Simulation summary

Task: estimate the N12-SX result for a neutral Hf vacancy defect (site 2 of 2) in a sheet of Hf2ZrS4Se2 (calculated in a cell of 36 atoms) (remark: doubtful: a hybrid seldom loses a moment, so this one has probably kept a false state from its start).
Answer: calculated maximum gap around the Fermi energy 1.234 eV, total spin moment m_s of the cell 0.000 μ_B and maximum local spin moment 0.239 μ_B

Task: estimate the HSE06 result for C at the N position (site 3 of 7) in In3GaAl3N7 (space group R3m) (sublattice concentration 1/21) (remark: doubtful).
Answer: calculated maximum gap around the Fermi energy 1.524 eV, total spin moment m_s of the cell 0.000 μ_B and maximum local spin moment 0.105 μ_B